According to PBEsol, orthorhombic MgAgN (Pnma) has a density of electronic states g(E) within roughly 0.4 eV on either side of the Fermi level of 0.166 states/eV per atom.

According to PBEsol, cubic Mo2AgTe4 (Fd-3m) (lattice fixed to that of Cr2AgTe4) has a density of electronic states g(E) within roughly 0.4 eV on either side of the Fermi level of 0.738 states/eV per atom, a spin polarisation near the Fermi level of 19.85 % and a largest local magnetic moment (spin contribution) of 1.625 Bohr magnetons.